Calculated properties

formula  space group  method  V/N [Å3/atom]
trigonal Eu2NF2  P3m1, no. 156  r²SCAN  16
hexagonal ScIr3B2  P6/mmm, no. 191  r²SCAN  13